Simulation summary

| formula | space group | system | method | remark | result |
|---|---|---|---|---|---|
| tetragonal TiSrO3 | I4/mcm | substitutional Hg impurity at the Ti site, charge -1, spin 1/2, about C1 symmetry, nucleus: Ti with 6 O at 1.87 to 2.08 Å, 3.93 Å from the atom with the most spin | r2SCAN on HSE06 geometries | this charge is never the stable one; some of the distortion may be the host's own; in a test radical the isotropic part was over 25% off the all-electron value | isotropic ⁴⁷Ti hyperfine coupling a -7.75 MHz; axial ⁴⁷Ti hyperfine coupling b (A∥ = a + 2b) -1.59 MHz |
| rutile (TiO2) | - | substitutional Pt impurity at the Ti site, charge +1, spin 1/2, about C1 symmetry, nucleus: Ti with 6 O at 1.82 to 2.12 Å, 2.12 Å from the atom with the most spin | DD-PBE0 on HSE06 geometries | hardly checked against measurements for such a metal | isotropic ⁴⁷Ti hyperfine coupling a 1.53 MHz; axial ⁴⁷Ti hyperfine coupling b (A∥ = a + 2b) -0.14 MHz |
| baddeleyite-type HfO2 | - | substitutional Ti impurity at the Hf site neighboring a substitutional C impurity at the O site, charge -1, spin 1/2, on the O site with 4 Hf at a mean 2.20 Å, about C1 symmetry, nucleus: Ti with 6 O at 1.93 to 2.36 Å and 1 C at 1.98 Å, part of the defect, 1.98 Å from the atom with the most spin | DD-PBE0 on HSE06 geometries | transition-metal guests' couplings missed their lab check; this charge is never the stable one; much of the isotropic part may be the PAW potential's error; the orbital term is left out, and may be large | isotropic ⁴⁷Ti hyperfine coupling a 1.66 MHz |
| beta-Ga2O3 | - | substitutional Ti impurity at the Ga site neighboring a substitutional Be impurity at the Ga site, charge +1, spin 1/2, on the Ga site with 4 O at a mean 1.84 Å and the Ga site with 6 O at a mean 2.00 Å, about Cs symmetry, nucleus: Ti with 6 O at 1.87 to 2.10 Å, part of the defect, 3.51 Å from the atom with the most spin | PBEsol on HSE06 geometries | transition-metal guests' couplings missed their lab check | isotropic ⁴⁷Ti hyperfine coupling a -0.11 MHz; axial ⁴⁷Ti hyperfine coupling b (A∥ = a + 2b) -0.08 MHz |